First-principles data

amorphous In-Ga oxide (In:Ga = 1:5), Ga atom (bonded to 4 O; 2.07 Å from the defect) at an O vacancy holding one H (charge +1; as H on metal; the missing O was bonded to 3 Ga; nearest metals Ga at 1.9 Å, Ga at 2.1 Å, Ga at 2.4 Å, Ga at 3.4 Å and Ga at 3.6 Å) by r2SCAN (remark: not checked against measurements; a learned potential made the glass; includes a lasting rearrangement of the glass; without the cell's charged background, about 0.2 eV higher per unit of positive charge; with the core hole its sign may differ) → initial-state Ga 1s binding energy relative to the average for gallium in the defect-free film 0.82 eV, initial-state contribution to the Ga 1s binding energy shift, referenced to the same atom with no defect present 0.13 eV
amorphous Ga-Zn oxide (Ga:Zn = 2:1), Ga atom (bonded to 4 O; 3.74 Å from the defect) at an O vacancy with one H 2.8 Å away (charge -1; as H on metal; the missing O was bonded to 2 Ga and 1 Zn; the metals nearest to the vacant site are Ga at 1.5 Å, Ga at 1.5 Å, Zn at 2.6 Å, Ga at 3.5 Å and Zn at 3.5 Å) by r2SCAN (remark: not checked against measurements; a learned potential made the glass; metals trap two of the electrons; without the cell's charged background, about 0.2 eV higher per unit of positive charge; with the core hole its sign may differ) → initial-state Ga 1s binding energy relative to the average for gallium in the defect-free film -0.31 eV, initial-state contribution to the Ga 1s binding energy shift, referenced to the same atom with no defect present 0.03 eV
amorphous Ga2O3, Ga atom (bonded to 4 O; 3.40 Å from the defect) at interstitial H (charge -1; as a hydroxyl; nearest metals Ga at 2.5 Å, Ga at 2.6 Å, Ga at 2.9 Å, Ga at 3.2 Å and Ga at 3.2 Å) by r2SCAN (remark: not checked against measurements; a learned potential made the glass; it may ionize in a larger cell; metals trap two of the electrons; without the cell's charged background, about 0.2 eV higher per unit of positive charge; with the core hole its sign may differ) → initial-state Ga 1s binding energy relative to the average for gallium in the defect-free film 0.43 eV, initial-state contribution to the Ga 1s binding energy shift, referenced to the same atom with no defect present -0.10 eV